At the r2SCAN+rVV10 level, Sr3Au4Bi2 in No. 12 shows a total DOS at the Fermi energy calculated with SOC of 0.30 per eV per atom.
At the r2SCAN level, CmCr2B6 in No. 71 shows a resistivity × MFP, worst axis of 16.0 ×10⁻¹⁶ Ω m² and a current spin polarization of 29 %.